Calculated properties

InGaZnO4 in a low-density amorphous state at 5.53 g/cm³, Zn atom (neighbours O at 1.93, 1.95, 1.98 and 2.00 Å; nearest metal Ga at 2.72 Å), no defects, quench #7 / DFT-r2SCAN (remark: not checked against measurements; a learned potential made the glass) / initial-state contribution to the Zn 1s binding energy shift from the average over Zn atoms in the defect-free film: 0.03 eV